DFT results

Formula & Space group & System & Theory & Remark & Result \\
\hline
one Br atom on free-standing graphene with a divacancy whose 4 rim atoms are replaced by N and O in turn & - & - & RPBE-D3(0) on r²SCAN+rVV10 geometries & r2SCAN+rVV10 missed the one such barrier measured; bonds of the sheet break open; the atom probably desorbs more easily than it passes; partly strain, at r2SCAN+rVV10's lattice constant & barrier to cross the sheet from the site where it first adsorbs 2.97 eV \\
NO adsorbed at the bare (110) facet of GaAs & - & coverage 0.74 × 10¹⁴ cm⁻², molecular state & HSE06-D3//r²SCAN+rVV10 & the same calculation in r2SCAN+rVV10 missed its lab check & adsorption energy (negative if bound) -0.33 eV \\
loss of a C atom from CCHCHCHC* to the Pt(111) surface, leaving CHCHCHC* + C* & - & - & harmonic transition-state theory on r²SCAN+rVV10//rev-vdW-DF2 & the same calculation in rev-vdW-DF2 missed its lab check on barriers; the barrier may be too low, as DFT didn't follow the whole path & log10 of the forward rate constant in s⁻¹ at 200 °C -2.9; log10 of the forward rate constant in s⁻¹ at 300 °C -0.3; log10 of the forward rate constant in s⁻¹ at 400 °C 1.6; log10 of the reverse reaction rate per site in s⁻¹ at unit coverages and 300 °C 3.4 \\
Mo(110), with half a layer of O in threefold hollows (2×1) & - & band of the antisymmetric Mo-N stretch of NH2 bonded to two Mo (one mode per cell) at the reacting site after the step NH3 → NH2* + H* (NH3 dissociates at a bond to H), 1.1 nm² cell & r²SCAN+rVV10 & not checked against measurements; the product may have lower forms & infrared intensity I⊥ (per cell, field perpendicular to the surface plane) 0.0 km/mol \\
m-HfO2 & - & pair made of a Sc substitutional on Hf and a Zr substitutional on Hf, charge +1, spin 1, about C1 symmetry, nucleus: O with 1 Zr at 2.04 Å, 1 Hf at 2.07 Å and 1 Sc at 2.16 Å, 2.56 Å from the atom with the most spin & PBEsol on HSE06 geometries & - & isotropic ¹⁷O HFCC -5.47 MHz; anisotropic ¹⁷O hyperfine coupling constant b (A∥ = a + 2b) -11.3 MHz; ¹⁷O quadrupole coupling constant -2.64 MHz; N↑ − N↓ in the atom's Voronoi cell 0.151 electrons \\
Cu at the W Σ3 (112) symmetric tilt GB with [1-10] tilt axis (bcc) & - & substituted for the most compressed W atom, one solute atom per 0.74 nm² of grain boundary & DFT-r2SCAN & this method missed its lab check & E_seg relative to a substitutional site in bulk W (negative if bound) 0.06 eV \\
2H-WSe2 (P63/mmc) with Br on 6.25% of the Se sites (2.0×10²¹ cm⁻³) & - & bulk layered crystal, periodic array of neutral dopants, at the undoped r2SCAN+rVV10 lattice, no spin-orbit coupling & LAK on r²SCAN+rVV10 geometries & the same calculation in HSE06 missed its lab check; the sampled k-points may miss some valleys & optical effective mass of the undoped host with the same number of electrons added in a jellium background 0.628 mₑ; Drude plasma frequency of the pristine host with the same electron concentration and a uniform compensating background 2.10 eV \\
CH3OH adsorbed on the Ir(211) surface with 1.6 preadsorbed Cp ligands per nm² & - & lateral cell area: 1.82 nm² & r²SCAN+rVV10//rev-vdW-DF2 & the same calculation in rev-vdW-DF2 missed its lab check on clean surfaces; the clean surface's cell may differ in width & ΔE_ads relative to the clean surface (positive = weaker adsorption) 0.14 eV \\
uncoated RuAl(110) substrate & - & ordered monolayer of the phosphonic acid C11H25O4P (R-PO(OH)2 → RPO3H* + ½ H2, R = 11-hydroxyundecyl), surface density 3.99 molecules per nm², 1 in each cell & optB88-vdW on rev-vdW-DF2 geometries & not checked against measurements; r2SCAN+rVV10's magnetism here may be an artefact; noisy by about 0.05 eV & substrate workfunction (WF) before SAM deposition 4.91 eV \\
Si & - & pair made of a substitutional S dopant and Ni in an interstitial position, q = +2 & DFT-r2SCAN & such values missed their lab check; one k-point can split like atoms by about 0.3 eV; the frozen core may make Si's shifts 10 to 20% too large & initial-state chemical shift of the silicon 2p binding energy for one atom 4.6 Å from the centre of the defect, referenced to the perfect lattice 0.57 eV \\
Ru(10-10) with 1.1 Cl per nm² on its terrace & - & etch step *RuO + *Cl → RuOCl(g) (the Ru is an adatom, and takes Cl from the terrace), 0.92 nm² cell & RPBE//r²SCAN+rVV10 & not checked against measurements; its electronic state is in doubt; r2SCAN+rVV10's magnetism here may be an artefact; the open-shell product is less sure; the saddle may be that of another motion & largest cumulative energy rise from any state to a later one on the reaction and desorption pathway 5.09 eV \\
bare SnO2(110) in the rutile structure & - & ordered monolayer of the phosphonic acid C6H7O3P (R-PO(OH)2 → RPO3H* + H*, R = phenyl, H* on a surface anion), surface density 3.11 molecules per nm², 2 in each cell & r²SCAN+rVV10 on rev-vdW-DF2 geometries & not checked against measurements; sensitive to the slab's thickness; a proton has passed between the heads, so the equation gives their average form & per-molecule reaction energy ΔEr (from the uncoated surface and gaseous reactant, ΔEr < 0 favorable) -3.97 eV \\
hydrolytic cleavage of the tantalum–oxygen bond of the Ta2O5 model compound TaO(OH)2-OTaO(OH)2 by H2O in an aqueous medium & - & hydrolysis in pure H₂O, 2 explicit waters in addition to the reactants & LC-ωPBE-D3(BJ)/SMD//B3LYP-D4 & this method missed its lab check; rough, as its top isn't a saddle; the metal has fewer neighbors than in many solids, so may react far more easily than its film; the metal may hold too few waters; ωB97M-V's barriers on metals are below measured ones; forms with a further bridge, which can be much lower, were left out & free energy of activation ΔG_act (25 °C, max. rise from reactants or any prior minimum) 54.0 kJ/mol; per-bond log10 TST rate (rate in s⁻¹) in water alone at T = 25 °C 3.3 \\
SiO2 & P42/mnm & rutile-type structure, in tension along [110], other stresses relaxed & DFT-r2SCAN & past the first instability in r2SCAN & effective elastic modulus of the slowest sound wave at tensile strain ε = 5% 106.1 GPa; effective elastic modulus of the slowest sound wave at tensile strain ε = 7.5% 97.0 GPa; effective elastic modulus of the slowest sound wave at tensile strain ε = 12.5% 58.1 GPa \\
Si(001)-(2×1):H & - & reaction CH3(g) + H* → CH4(g) (abstraction by a radical) at a surface Ge atom next to Si, lateral cell size 2.36 nm² & r²SCAN+rVV10 & not checked against measurements & pre-reaction adsorption energy (negative = energetically favorable) -0.11 eV; energy of the separated products relative to the separated reactants -1.46 eV; energy change on going from infinitely separated reactants to surface-bound products, before any desorb -1.59 eV; volatile by-product desorption energy 0.13 eV \\
amorphous In-Zn mixed oxide with a molar In-to-Zn ratio of 5:1 & - & O atom (bonded to 4 In; 3.41 Å from the defect) at interstitial H (charge -1; as a hydroxyl; nearest metals In at 2.6 Å, In at 2.8 Å, In at 2.8 Å, In at 2.8 Å and In at 2.8 Å) & DFT-r2SCAN & such values missed their lab check; a learned potential made the glass; it may ionize in a larger cell; metals trap two of the electrons, and in HSE06 such forms are almost never as stable as charge +1; includes a lasting rearrangement of the glass & ¹⁷O C_Q 1.41 MHz; EFG asymmetry parameter η 0.49 \\